Formula, Space group, System, Method, Remark, Result
Ge, -, "diffusion of interstitial Br, q=+1", hybrid DFT (HSE06), not checked against measurements, energy barrier for migration in three dimensions 1.79 eV
Co1 O6 Sb1 Sr2, C2/m, "O vacancy migration, ion charge: -2, path: the easiest", HSE06 on a learned potential's paths, -, migration energy barrier 0.79 eV
Ga1 In1 O4 Zn1, -, "diffusion of interstitial B, ordered crystalline, q=+3", RPA+ on HSE06's orbitals, this method missed its lab check, migration energy along the [0 1 0] direction 1.35 eV
N2 O1 Si2, -, "diffusion of interstitial B, orthorhombic, q=+3", RPA+ on HSE06's orbitals, this method missed its lab check, migration energy along the [0 0 1] direction 1.54 eV
InP, -, "Na migration by the interstitial mechanism, zinc-blende, charge +1", RPA+ on HSE06's orbitals, -, energy barrier for migration in three dimensions 0.90 eV
TiO2, -, "He migration by the interstitial mechanism, anatase, charge 0", DFT (r2SCAN), this method missed its lab check, energy barrier for migration in three dimensions 0.20 eV
Ga2 O3, C2/m, "diffusion of interstitial Pd, β-phase, q=0", hybrid DFT (HSE06), -, migration energy along [0 1 0] 0.45 eV
HfO2, P21/c, "Br migration by the interstitial mechanism, monoclinic, charge +1", DFT (r2SCAN), -, Em in the (1 0 0) plane 1.71 eV; upper bound on the 3D migration barrier 2.17 eV
ordered Hf₀.₅Zr₀.₅O₂, -, "diffusion of interstitial B, ordered ferroelectric, q=-1", RPA+ on r2SCAN's orbitals, this method missed its lab check, migration energy along the [0 0 1] direction 1.55 eV
BN, -, "Ca migration by the interstitial mechanism, hexagonal, charge +2", RPA+ on r2SCAN's orbitals, this method missed its lab check, Em in the (0 0 1) plane 0.40 eV
C1 Si1, P6₃mc, "diffusion of interstitial Ag, 4H, q=+1", hybrid DFT (HSE06), -, Em in the (0 0 1) plane 0.46 eV
O3 Sc1 Y1, Pnma, "O vacancy migration, ion charge: -2, path: the easiest", r2SCAN on a learned potential's paths, -, migration energy barrier 0.57 eV
Se1 Zn1, -, "diffusion of interstitial Si, q=0", hybrid DFT (HSE06), this method missed its lab check, energy barrier for migration in three dimensions 0.69 eV
B1 La1 Rh2 Zn2, P4/mmm, "diffusion of interstitial Rh, path: the easiest", r2SCAN on a learned potential's paths, -, migration energy barrier 0.93 eV
PdCrO₂ delafossite, -, "O vacancy migration, path: the easiest", r2SCAN+U on a learned potential's paths, -, migration energy barrier 3.46 eV
Br2 Sn1, Pnma, "diffusion of interstitial Br, ion charge: -1, path: the easiest", HSE06 on a learned potential's paths, -, migration energy barrier 0.09 eV
Al1 N1, -, "diffusion of interstitial Hf, q=+2", RPA+ on HSE06's orbitals, this method missed its lab check, Em in the (0 0 1) plane 2.30 eV
O1 Zn1, -, "V_Zn-mediated Ca_Zn diffusion, q=-2", hybrid DFT (HSE06), -, Em in the (0 0 1) plane 1.22 eV; highest solute-jump saddle-point energy Esp 0.36 eV
NaF, -, "F migration by the vacancy mechanism, rock-salt, charge +1", RPA+ on r2SCAN's orbitals, -, activation energy for one nearest-neighbor hop (3.25 Å) 0.87 eV
C1 N1 Ti2, P4/mmm, "N vacancy migration, path: the easiest", r2SCAN on a learned potential's paths, -, migration energy barrier 4.09 eV
Sr3W2O9, C2/c, "Sr migration by the vacancy mechanism, charge: 2, path: the easiest", HSE06 on a learned potential's paths, -, migration energy barrier 0.87 eV
Hf1 O4 Si1, -, "V_O-mediated S_O diffusion, zircon-type, q=0", DFT (r2SCAN), At the highest saddle the closed shell isn't the lowest electronic state; this method missed its lab check, energy barrier for migration in three dimensions 4.12 eV
BAs, -, "Sb migration by the interstitial mechanism, zinc-blende, charge +1", RPA+ on r2SCAN's orbitals, this method missed its lab check, energy barrier for migration in three dimensions 2.97 eV
Ga1 Sb1, -, "diffusion of interstitial P, q=+1", RPA+ on r2SCAN's orbitals, "r2SCAN's gap at that k-point is only 0.34 eV in one structure, and the RPA is unsure at small gaps", energy barrier for migration in three dimensions 0.62 eV
ZnS, -, "Pd migration by the interstitial mechanism, zinc-blende, charge 0", DFT (r2SCAN), this method missed its lab check, energy barrier for migration in three dimensions 0.38 eV
Li1 Mo3 O10 Rb1, Pnma, "diffusion of interstitial Li, ion charge: 1, path: the easiest", r2SCAN on a learned potential's paths, -, migration energy barrier 0.51 eV
TiC, Fm-3m, "N migration by the vacancy mechanism, rock-salt, on C's site, paired with a vacancy of C", DFT (r2SCAN), -, 3D migration energy barrier Em 3.94 eV; highest solute-jump saddle-point energy Esp 3.94 eV
perovskite SrBiO₃, -, "Sr vacancy migration, ion charge: 2, path: the easiest", HSE06 on a learned potential's paths, -, migration energy barrier 1.90 eV
D019 Mn₃Sn, -, "Mn vacancy migration, path: the easiest", r2SCAN on a learned potential's paths, -, migration energy barrier 0.72 eV
Mo2 O12 Y5, C2, "diffusion of interstitial Y, ion charge: 3, path: the easiest", r2SCAN+U on a learned potential's paths, -, migration energy barrier 2.37 eV
GaAs, F-43m, "P migration by the vacancy mechanism, zinc-blende, on As's site, paired with a vacancy of As, charge +1", DFT (r2SCAN), -, 3D migration energy barrier Em 2.58 eV; highest solute-jump saddle-point energy Esp 2.58 eV
La2 O3, -, "diffusion of interstitial K, hexagonal, q=+1", RPA+ on HSE06's orbitals, this method missed its lab check, Em in the (0 0 1) plane 1.32 eV